DFT results

crystal & case & theory & remark & defect-induced band shift relative to the Fermi level in cation plane 1 [eV] & defect-induced band shift relative to the Fermi level in cation plane 2 [eV] & defect-induced band shift relative to the Fermi level in cation plane 3 [eV] & defect-induced band shift relative to the Fermi level in cation plane 4 [eV] & defect-induced band shift relative to the Fermi level in cation plane 5 [eV] & defect-induced band shift relative to the Fermi level in cation plane 6 [eV] \\
\hline
slab of Pca2_1 Hf$_{0.5}$Zr$_{0.5}$O$_2$(111) in contact on both sides with the (111) surface of short-circuited iridium electrodes & 6 cation planes thick, ordered alloy, fcc Ir strained to fit the film, abrupt single-domain model, polarization counted from cubic fluorite, polarized from bottom to top, with one O vacancy in the outermost layer at the top interface, one per 45 Å², neutral cell, planes counted from the interface that the polarization points away from & r2SCAN+rVV10 & not checked against measurements & -0.01 & -0.02 & -0.02 & -0.02 & -0.06 & 0.09 \\
wurtzite-phase Al$_{0.67}$Sc$_{0.33}$N (0001) layer between two grounded Ti-terminated TiN (111) contacts & 8 cation planes thick, ordered alloy with zigzag chains of the rarer cation, rock-salt TiN strained to fit the film, abrupt single-domain model, polarized from bottom to top, with one added H atom in the layer of cation plane 7 from the bottom, one per 55 Å², neutral cell, planes counted from the interface that the polarization points away from & r2SCAN+rVV10 & not checked against measurements; the electrode is strained by up to 5.6% & -0.04 & -0.15 & -0.28 & -0.42 & -0.52 & -0.58 \\
shorted metal-ferroelectric-metal structure of Pca2_1 Hf$_{0.5}$Zr$_{0.5}$O$_2$(001) with W(110) as top and bottom electrodes & 8 cation planes thick, ordered alloy, bcc W strained to fit the film, abrupt single-domain model, polarization counted from cubic fluorite, polarized from bottom to top, with one added O atom between cation planes 2 and 3 from the bottom, one per 79 Å², neutral cell, planes counted from the interface that the polarization points away from & r2SCAN+rVV10 & not checked against measurements; the added atom left the layer that it was put in & 0.39 & 0.55 & 0.59 & 0.58 & 0.45 & 0.32 \\